Simulation summary

Within r²SCAN, NaCrTiO4 (Pmc21) is found to have a net moment of 0.00 μB/atom.